{"compound": "fluorite-type cobalt disilicide", "space_group": "Fm-3m", "system": "+2% biaxial strain parallel to (001)", "method": "PW91", "lowest zone-center optical phonon frequency (negative if imaginary) [cm^-1]": 293.0}
{"compound": "BiSbSe2Te", "system": "freestanding sheet, +2% in-plane biaxial strain", "method": "PBEsol", "lowest zone-center optical phonon frequency (negative if imaginary) [cm^-1]": 46.34}
{"compound": "GeMgSSe", "space_group": "R3m", "method": "PET-MAD-S 1.6 (machine-learned potential)", "lowest zone-center optical phonon frequency (negative if imaginary) [cm^-1]": 57.39}
{"compound": "Ti3Nb2N5", "space_group": "R-3m", "method": "PBEsol", "lowest zone-center optical phonon frequency (negative if imaginary) [cm^-1]": 117.7}
{"compound": "lead metastannate (PbSnO3)", "space_group": "Amm2", "method": "CHGNet 0.3.0 (machine-learned potential)", "lowest zone-center optical phonon frequency (negative if imaginary) [cm^-1]": -41.62}
{"compound": "Sr2AgTlO4", "space_group": "P4/mmm", "method": "MACE-MPA-0 (machine-learned potential)", "lowest zone-center optical phonon frequency (negative if imaginary) [cm^-1]": -120.0}
{"compound": "Al3AsP2", "space_group": "P3m1", "method": "PET-OMat-S (machine-learned potential)", "lowest zone-center optical phonon frequency (negative if imaginary) [cm^-1]": 75.32}
{"compound": "Li2NbBiO6", "space_group": "R-3", "system": "-3% biaxial strain in the (11-20) plane", "method": "r2SCAN+rVV10", "lowest zone-center optical phonon frequency (negative if imaginary) [cm^-1]": 67.03}
{"compound": "Mg3SeTe2", "space_group": "Imm2", "system": "+2.25% biaxial (010) strain at constant perpendicular cell length", "method": "r2SCAN", "lowest zone-center optical phonon frequency (negative if imaginary) [cm^-1]": 58.63}
{"compound": "tetragonal AGS", "method": "PBEsol", "lowest zone-center optical phonon frequency (negative if imaginary) [cm^-1]": 34.93}
{"compound": "barium difluoride (BaF2)", "space_group": "Fm-3m", "system": "cell parameters taken from SrF2", "method": "PBEsol", "lowest zone-center optical phonon frequency (negative if imaginary) [cm^-1]": 299.0, "average high-frequency dielectric constant": 2.617, "n_avg (long-wavelength limit, mean over directions)": 1.618, "birefringence Δn (ne − no)": 0.000, "observed": "unstrained BaF2 (cubic, Fm-3m): refractive index 1.4744 (single crystal, at 589 nm, 298 K); unstrained BaF2 (fluorite, Fm-3m): electronic permittivity 2.15 (298 K)"}
{"compound": "BaBrNSr", "space_group": "R3m", "method": "PET-MAD-S 1.6 (machine-learned potential)", "lowest zone-center optical phonon frequency (negative if imaginary) [cm^-1]": 68.96}
{"compound": "AsCu2Fe2P", "space_group": "P4mm", "method": "PET-OMat-S (machine-learned potential)", "lowest zone-center optical phonon frequency (negative if imaginary) [cm^-1]": 89.65}
{"compound": "Ag5CuSn2", "space_group": "Pmm2", "method": "PBEsol", "lowest zone-center optical phonon frequency (negative if imaginary) [cm^-1]": 61.20}
{"compound": "ordered MnS0.5Se0.5", "space_group": "R-3m", "system": "+4.5% biaxial (0001) strain at constant perpendicular cell length", "method": "PBEsol", "lowest zone-center optical phonon frequency (negative if imaginary) [cm^-1]": 73.58}
{"compound": "wurtzite cadmium(II) sulfide", "system": "uniaxial [11-20] strain of +3%, laterally clamped", "method": "PBEsol", "lowest zone-center optical phonon frequency (negative if imaginary) [cm^-1]": 44.30}
{"compound": "antimony tritelluride (Sb2Te3)", "space_group": "R-3m", "system": "-1.5% biaxial strain parallel to (0001)", "method": "PET-MAD-S 1.6+D3(BJ) (machine-learned potential)", "lowest zone-center optical phonon frequency (negative if imaginary) [cm^-1]": 54.35}
{"compound": "tetragonal caesium perrhenate", "space_group": "I41/amd", "method": "PBE", "lowest zone-center optical phonon frequency (negative if imaginary) [cm^-1]": -33.79, "average high-frequency dielectric constant": 2.480, "n_avg (long-wavelength limit, mean over directions)": 1.575, "birefringence Δn (ne − no)": 0.000}
{"compound": "W3MoO8", "space_group": "P-6m2", "method": "r2SCAN+rVV10", "lowest zone-center optical phonon frequency (negative if imaginary) [cm^-1]": 17.27}
{"compound": "4H-germanium", "space_group": "P63/mmc", "system": "-2% biaxial strain parallel to (0001)", "method": "GFN1-xTB (tight binding)", "lowest zone-center optical phonon frequency (negative if imaginary) [cm^-1]": 39.90}
{"compound": "FePdZr", "space_group": "Imma", "method": "PET-OMat-S (machine-learned potential)", "lowest zone-center optical phonon frequency (negative if imaginary) [cm^-1]": 43.36}
{"compound": "magnesium tin nitride (MgSnN2)", "space_group": "P3m1", "method": "r2SCAN", "lowest zone-center optical phonon frequency (negative if imaginary) [cm^-1]": 135.0}
{"compound": "Ga2CS", "space_group": "R3m", "method": "vdW-DF2", "lowest zone-center optical phonon frequency (negative if imaginary) [cm^-1]": 94.16}
{"compound": "NiMoP2", "space_group": "P63/mmc", "system": "+2.4% uniaxial strain along [0001]", "method": "PBE", "lowest zone-center optical phonon frequency (negative if imaginary) [cm^-1]": 113.4}